Calculated properties

1. triclinic Ta3Cu4AgO12 [P-1, No. 2], temperature: 300, mass of: Ag, mass: 209.0: Boltzmann equation in r2SCAN+U, with Ag's mass set to 209 (remark: without scattering by spins) lattice thermal conductivity along the b axis at room temperature (BTE, r2SCAN+U) with the atomic mass of one element modified 3.42 W/mK, κ_L along c at room temperature (r2SCAN+U BTE, modified mass for one element) 2.79 W/mK
2. rhombohedral NiMgO2 [R-3m, No. 166], temperature: 300, mass of: Mg, mass: 58.7: Boltzmann equation in r2SCAN+U+rVV10, with Mg's mass set to 58.7 (remark: without scattering by spins) lattice thermal conductivity along the b axis at room temperature (BTE, r2SCAN+U) with the atomic mass of one element modified 25.80 W/mK, κ_L along c at room temperature (r2SCAN+U BTE, modified mass for one element) 28.73 W/mK
3. monoclinic V3CrRbO8 [Cm, No. 8], temperature: 300, mass of: Cr, mass: 114.8: Boltzmann equation in r2SCAN+U, with Cr's mass set to 114.8 (remark: without scattering by spins) lattice thermal conductivity along the b axis at room temperature (BTE, r2SCAN+U) with the atomic mass of one element modified 13.40 W/mK, κ_L along c at room temperature (r2SCAN+U BTE, modified mass for one element) 4.72 W/mK
4. rhombohedral Ta3MgCu4O12 [R3, No. 146], temperature: 300, mass of: Mg, mass: 65.4: Boltzmann equation in r2SCAN+U, with Mg's mass set to 65.4 (remark: without scattering by spins) lattice thermal conductivity along the b axis at room temperature (BTE, r2SCAN+U) with the atomic mass of one element modified 4.45 W/mK, κ_L along c at room temperature (r2SCAN+U BTE, modified mass for one element) 4.65 W/mK
5. rhombohedral NiHgO2 [R-3m, No. 166], temperature: 300, mass of: Hg, mass: 23.0: Boltzmann equation in r2SCAN+U, with Hg's mass set to 23 (remark: without scattering by spins) lattice thermal conductivity along the b axis at room temperature (BTE, r2SCAN+U) with the atomic mass of one element modified 21.98 W/mK, κ_L along c at room temperature (r2SCAN+U BTE, modified mass for one element) 28.31 W/mK
6. cubic MoCu3O6 [Pa-3, No. 205], temperature: 300, mass of: Mo, mass: 183.8: Boltzmann equation in r2SCAN+U, with Mo's mass set to 183.8 (remark: without scattering by spins) lattice thermal conductivity along the b axis at room temperature (BTE, r2SCAN+U) with the atomic mass of one element modified 1.46 W/mK, κ_L along c at room temperature (r2SCAN+U BTE, modified mass for one element) 1.46 W/mK
7. trigonal V3MnCl8 [P-3m1, No. 164], temperature: 300, mass of: V, mass: 20.0: Boltzmann equation in r2SCAN+U+rVV10, with V's mass set to 20 (remark: without scattering by spins) lattice thermal conductivity along the b axis at room temperature (BTE, r2SCAN+U) with the atomic mass of one element modified 15.57 W/mK, κ_L along c at room temperature (r2SCAN+U BTE, modified mass for one element) 0.62 W/mK
8. CuO [P42/mmc], temperature: 300, mass of: O, mass: 63.5: Boltzmann equation in r2SCAN+U, with O's mass set to 63.5 (remark: without scattering by spins) lattice thermal conductivity along the b axis at room temperature (BTE, r2SCAN+U) with the atomic mass of one element modified 41.73 W/mK, κ_L along c at room temperature (r2SCAN+U BTE, modified mass for one element) 21.01 W/mK
9. monoclinic MnNiCd2O4 [P2/c, No. 13], temperature: 300, mass of: Mn, mass: 207.0: Boltzmann equation in r2SCAN+U, with Mn's mass set to 207 (remark: without scattering by spins) lattice thermal conductivity along the b axis at room temperature (BTE, r2SCAN+U) with the atomic mass of one element modified 4.69 W/mK, κ_L along c at room temperature (r2SCAN+U BTE, modified mass for one element) 5.00 W/mK
10. delafossite AgFeO2 [R-3m], temperature: 300, mass of: Ag, mass: 23.0: Boltzmann equation in r2SCAN+U, with Ag's mass set to 23 (remark: without scattering by spins) lattice thermal conductivity along the b axis at room temperature (BTE, r2SCAN+U) with the atomic mass of one element modified 20.50 W/mK, κ_L along c at room temperature (r2SCAN+U BTE, modified mass for one element) 28.28 W/mK
11. tetragonal VCa4O5 [I4/m, No. 87], temperature: 300, mass of: V, mass: 184.0: Boltzmann equation in r2SCAN+U, with V's mass set to 184 (remark: without scattering by spins) lattice thermal conductivity along the b axis at room temperature (BTE, r2SCAN+U) with the atomic mass of one element modified 10.04 W/mK, κ_L along c at room temperature (r2SCAN+U BTE, modified mass for one element) 10.98 W/mK
12. monoclinic Ag2Mg2FeAs3O12 [C2/c, No. 15], temperature: 300, mass of: As, mass: 31.0: Boltzmann equation in r2SCAN+U, with As's mass set to 31 (remark: without scattering by spins) lattice thermal conductivity along the b axis at room temperature (BTE, r2SCAN+U) with the atomic mass of one element modified 1.26 W/mK, κ_L along c at room temperature (r2SCAN+U BTE, modified mass for one element) 2.17 W/mK
13. cubic In16Mn7CdO32 [P-43m, No. 215], temperature: 300, grain: 50, mass of: Cd, mass: 54.9: Boltzmann equation in r2SCAN+U, with Cd's mass set to 54.9 (remark: without scattering by spins) lattice thermal conductivity along the b axis at room temperature (BTE, r2SCAN+U) with the atomic mass of one element modified 18.97 W/mK, κ_L along c at room temperature (r2SCAN+U BTE, modified mass for one element) 18.97 W/mK, orientation-averaged lattice thermal conductivity κ_lat with boundary scattering in 50 nm grains and a modified mass for one element (r²SCAN+U, BTE, T = 300 K) 5.46 W/mK
14. Mg2MnF6 [P-31m], temperature: 300, mass of: Mn, mass: 24.3: Boltzmann equation in r2SCAN+U, with Mn's mass set to 24.3 (remark: without scattering by spins) lattice thermal conductivity along the b axis at room temperature (BTE, r2SCAN+U) with the atomic mass of one element modified 11.06 W/mK, κ_L along c at room temperature (r2SCAN+U BTE, modified mass for one element) 7.07 W/mK
15. orthorhombic PtCuO2 [Pmna, No. 53], temperature: 300, mass of: Pt, mass: 106.4: Boltzmann equation in r2SCAN+U, with Pt's mass set to 106.4 (remark: without scattering by spins) lattice thermal conductivity along the b axis at room temperature (BTE, r2SCAN+U) with the atomic mass of one element modified 43.91 W/mK, κ_L along c at room temperature (r2SCAN+U BTE, modified mass for one element) 51.28 W/mK